triclinic Re3Te2S2Cl in P-1 was studied in r2SCAN+rVV10, where its exfoliation energy normalised by in-plane area equals 20.4 meV Å⁻².